First-principles data

PET-MAD-S 1.6 (machine-learned potential) run on Si7C (P-43m, #215) finished: E_form = 0.17 eV/atom
revPBE run on HfCrAs4 (Cm) (remark: doubtful: it includes the strain energy of another functional's geometry) finished: E_form = -0.30 eV/atom
PET-MAD-S 1.6+D3(BJ) (machine-learned potential) run on Ga3AsSb2 (Imm2, #44) finished: E_form = -0.28 eV/atom
PBEsol run on Sc6InN7 (C2/m) finished: E_form = -1.73 eV/atom
PBE run on SiGe (P6_3/mmc, #194) finished: E_form = 0.35 eV/atom
SCAN run on ZnSnO2 (P4/nmm) (remark: doubtful: it includes the strain energy of another functional's geometry) finished: E_form = -1.32 eV/atom
LDA+SOC run on WReSe2Te2 (P3m1, #156) (remark: doubtful: it includes the strain energy of another functional's geometry) finished: E_form = -0.10 eV/atom
LDA run on thallium yttrium tin oxide TlYSn2O6 (I-42m, #121) (remark: doubtful: it includes the strain energy of another functional's geometry) finished: E_form = -2.03 eV/atom
vdW-DF-cx run on intermetallic AgPt (P3m1, #156) (remark: doubtful: it includes the strain energy of another functional's geometry) finished: E_form = 0.02 eV/atom
r²SCAN run on Ga6P3As2Sb (Cm, #8) (remark: doubtful: it includes the strain energy of another functional's geometry) finished: E_form = -0.41 eV/atom
SevenNet-0 (machine-learned potential) run on ScZn2Ge2 (I4/mmm) finished: E_form = -0.27 eV/atom
PBE run on intermetallic MnBi (P6_3/mmc, #194), FM state finished: E_form = 0.19 eV/atom [experimental value: MnBi (P63/mmc): formation enthalpy -4.7 kcal/mol (298 K)]
MACE-MPA-0 (machine-learned potential) run on lead hafnium oxide PbHfO3 (Amm2, #38) finished: E_form = -2.73 eV/atom
PBEsol+D3(BJ) run on As4SSe3I4 (Pm, #6) (remark: doubtful: it includes the strain energy of another functional's geometry) finished: E_form = -0.44 eV/atom
PBEsol run on magnesium zinc selenide MgZn2Se3 (P3m1, #156) finished: E_form = -0.83 eV/atom
r2SCAN+rVV10 run on Ga3NSb2 (Immm, #71) (remark: doubtful: it includes the strain energy of another functional's geometry) finished: E_form = 0.09 eV/atom
PBEsol run on B2 CaCd (Pm-3m) finished: E_form = -0.36 eV/atom
SevenNet-0 (machine-learned potential) run on intermetallic FeNi (R-3m, #166) finished: E_form = -0.02 eV/atom
PBE run on intermetallic YCuNi4 (Cmmm, #65) (remark: doubtful: it includes the strain energy of another functional's geometry) finished: E_form = -0.28 eV/atom
MACE-MPA-0 (machine-learned potential) run on zirconium tantalum molybdenum silicide Zr3Ta3Mo2Si4 (Amm2, #38) finished: E_form = -0.57 eV/atom
PBE run on intermetallic HfCoSn (P-62c, #190) finished: E_form = -0.43 eV/atom
PBE+rVV10L run on intermetallic Ta2Ru3Co3 (Pmmm, #47) finished: E_form = -0.20 eV/atom
MACE-MPA-0+D3(BJ) (machine-learned potential) run on PbSiBr6 (C2, #5) finished: E_form = -0.98 eV/atom
PET-OMAD-S (machine-learned potential) run on HgZnSSe (R3m, #160) finished: E_form = -0.43 eV/atom